{"formula": "Si2SbAs3O14", "sg": "No. 143", "xc": "PBEsol", "heat of formation [eV atom⁻¹]": -1.4}
{"formula": "ordered Hf0.5Ti0.5Si", "sg": "No. 11", "xc": "MACE-MPA-0 (machine-learned potential)", "heat of formation [eV atom⁻¹]": -0.8}
{"formula": "calcite lutetium borate", "xc": "PBE", "heat of formation [eV atom⁻¹]": -3.2}
{"formula": "AuCuAl2", "sg": "No. 11", "xc": "LDA", "remark": "doubtful: it includes the strain energy of another functional's geometry", "heat of formation [eV atom⁻¹]": -0.3}
{"formula": "Mn3Cu2AuSn2", "sg": "No. 6", "xc": "AM05", "remark": "doubtful: it includes the strain energy of another functional's geometry", "heat of formation [eV atom⁻¹]": 0.1}
{"formula": "ordered In0.8Ga0.2Te", "sg": "No. 12", "xc": "MACE-MPA-0 (machine-learned potential)", "heat of formation [eV atom⁻¹]": -0.3}
{"formula": "ZrSnSe2Te2", "sg": "No. 6", "case": "freestanding sheet, layer count 1", "xc": "PBE+D3(BJ)", "heat of formation [eV atom⁻¹]": -0.5}
{"formula": "In2GaAl2AsSb4", "sg": "No. 5", "xc": "r²SCAN", "heat of formation [eV atom⁻¹]": -0.3}
{"formula": "HfZrSe2Te2", "sg": "P2/m", "xc": "PET-OMAD-S (machine-learned potential)", "remark": "doubtful: it includes the strain energy of another functional's geometry", "heat of formation [eV atom⁻¹]": -1.1}
{"formula": "Janus PtSSe", "sg": "No. 156", "xc": "PBE+D3(BJ)", "heat of formation [eV atom⁻¹]": -0.4}
{"formula": "TaSiC2", "sg": "P3m1", "xc": "PET-OMAD-S (machine-learned potential)", "heat of formation [eV atom⁻¹]": 0.0}
{"formula": "SiSn", "sg": "Imm2", "xc": "PBE", "remark": "doubtful: it includes the strain energy of another functional's geometry", "heat of formation [eV atom⁻¹]": 0.2}